formula & symmetry & method & result \\
\hline
Ta2VWRe4 & R-3m, No. 166 & DFT (r2SCAN) & ΔE_f -0.32 eV/atom \\
ErTeI & Pmmn, No. 59 & rev-vdW-DF2 & mean atomic volume 36.8 A^3/atom \\
LiTl2IrO6 (101) surface & P21/c, No. 14 & DFT (r2SCAN) & surface energy σ 0.83 J/m^2 \\
CaInSn2 (211) surface & P4/mmm, No. 123 & DFT (r2SCAN) & surface energy σ 0.52 J/m^2 \\
BaSr2(AsO4)2 (11-23) surface & R-3m, No. 166 & DFT (r2SCAN) & surface energy σ 0.76 J/m^2 \\
RuGe & Pm-3m, No. 221 & DFT (r2SCAN) & bulk modulus B 234 GPa \\
LiCuTe & F-43m, No. 216 & DFT (r2SCAN) & mean atomic volume 18.9 A^3/atom \\
Cr4Ti5GeO18 & P1, No. 1 & r2SCAN+U & mean atomic volume 10.2 A^3/atom \\